Calculated properties

We ran r²SCAN on the (214) facet of tetragonal Cd3AuSc4 in #123 (remark: perhaps lowered by a distortion) and found that its surface energy is 1.3 J/m2. When the (11-23) facet of rhombohedral Bi2Ba3O8 in #166 is calculated with r²SCAN, the surface energy is 0.5 J/m2. When the (100) facet of tetragonal NbSe4 in #124 is calculated with r²SCAN, the surface energy is 0.1 J/m2. We ran r²SCAN on the (11-2) facet of beta-AgK2F4 and found that its surface energy is 0.3 J/m2. When the (001) surface of monoclinic NaSbS2 in C2/c is calculated with r²SCAN+rVV10, the surface energy is 0.3 J/m2. We ran r²SCAN+rVV10 on the (011) facet of orthorhombic Tl4SI2 in #55 and found that its surface energy is 0.2 J/m2. We ran r²SCAN on the (113) facet of tetragonal Ni9NbSc2 in #123 and found that its surface energy is 2.2 J/m2. We ran r²SCAN on the (011) facet of orthorhombic MoZrN2 in #62 and found that its surface energy is 2.1 J/m2.